{"formula": "Al2VO5", "sg": "C2/c", "xc": "r²SCAN, with HSE06's ε∞", "static dielectric constant": 18}